[DFT (r2SCAN)] In3Al3P4As2 in P3m1, S_P (site 4 of 4), 1 out of 12: lattice constant a = 4.062 Å, lattice constant c = 20.08 Å, mean distance from the doped site to its 4 nearest neighbours = 2.557 Å, change in volume per atom = 0.251 %
[DFT (PBEsol)] Sr3Mg2Al4 in C2/m: lattice constant a = 11.68 Å, lattice constant b = 4.836 Å, lattice constant c = 9.354 Å, density = 2.826 g/cm³, mean distance to the nearest neighbour = 2.964 Å, β of the conventional cell = 111.1 °
[DFT (r2SCAN)] Sr2AlBiO6 in P2_1/c: lattice constant a = 5.637 Å, lattice constant b = 5.609 Å, lattice constant c = 9.719 Å
[DFT (PBEsol)] CuFeSb in R3m, Zn_Cu (8-fold site), 1 out of 8: lattice constant a = 4.082 Å, lattice constant c = 19.93 Å, mean distance from the doped site to its 8 nearest neighbours = 2.742 Å, change in volume per atom = 1.441 %
[DFT (r2SCAN)] Rb3AuSn4 in Pmmn: lattice constant a = 7.261 Å, lattice constant b = 13.22 Å, lattice constant c = 6.617 Å
[DFT (PBEsol)] CoPt3 in Pm-3m, Fe_Co, 1 out of 8: lattice constant a = 3.833 Å, mean distance from the doped site to its 12 nearest neighbours = 2.713 Å, change in volume per atom = 0.252 %
[DFT (r2SCAN)] Co3AuSb12 in R-3: lattice constant a = 13.10 Å, lattice constant c = 7.940 Å
[DFT (PBEsol)] Pu2O2S in P-3m1: lattice constant a = 3.811 Å, lattice constant c = 6.542 Å, density = 11.14 g/cm³, mean distance to the nearest neighbour = 2.399 Å, shortest distance between two atoms = 2.289 Å; vs expt.: a = 3.93, c = 6.77 Å (Ce2O2S type), density = 9.95 g/cm³ (X-ray)